Computed values

At the DFT (PBEsol) level, a TaVC₂(101̄0) slab in R3̄m, No. 166 (3.5 Å film) shows a work function of 4.0 eV.

At the r2SCAN meta-GGA level, a Cu₂SrAs₂(100) slab in I4/mmm, No. 139 (6.2 Å film) shows a work function of 3.8 eV.